Calculated properties

With MACE-MPA-0 (machine-learned potential), we obtain for BaSb2Th (R-3m) a formation energy from the elements of -1.0 eV atom⁻¹.